Calculations on rhombohedral B4C in R-3m with PBE0 yield a stiffness matrix element C33 of 556 GPa, a stiffness matrix element C44 of 158 GPa and a stiffness matrix element C66 of 206 GPa.